Simulation summary

Calculations on Ca3Au4Zn2Sn2 in P-3m1, no. 164 with r2SCAN yield an interband imaginary permittivity ε″ at 3 eV of 9.5 and an interband imaginary permittivity ε″ at 5 eV of 6.3.
With r2SCAN, we obtain for manganese in P6_3/mmc, no. 194 a magnetic polarization J of 0.40 T and a spin polarization at E_F of 2 %.
Calculations on K3FeO3 in C2/m with r2SCAN+U yield a bulk modulus B_0 of 43 GPa.
Calculations on NbO2Br in Pnma with r2SCAN+rVV10 yield a m_h* along c of 1.0 mₑ, an a-axis hole effective mass of 3.5 mₑ and a hole effective mass along the b axis of 5.4 mₑ.
Calculations on the 193Ir Mössbauer spectrum of La3IrC4 in C2/m with r2SCAN yield a δ_IS (Ir, rel. to Ir metal) of 1.90 mm/s.
Calculations on KCdVCl6 in Cc, no. 9 with r2SCAN+U+rVV10 yield an electron effective mass m_n* (density of states) of 13 mₑ, a 300 K effective density of conduction-band states N_C of 1.2e+21 cm⁻³, a CB1–CB2 separation within the CBM spin channel of 0.00 eV, an effective mass of holes of 18 mₑ, a m*_DOS,h of 11 mₑ and a N_v at 300 K of 8.6e+20 cm⁻³.
With r2SCAN, we obtain for AuGaO2 in R-3m a r2SCAN gap without SOC of 0.24 eV.
With r2SCAN, we obtain for YAgIn in P6_3/mmc, no. 194 a number of 4d electrons per yttrium atom in filled states of 2.0, an Y 4d-band center vs. E_F (occupied states) of -2.12 eV, a number of 4d electrons per silver atom in filled states of 9.7, an Ag 4d-band center vs. E_F (occupied states) of -5.17 eV, a number of 5s electrons per indium atom in filled states of 1.2 and an In 5s-band center vs. E_F (occupied states) of -5.94 eV.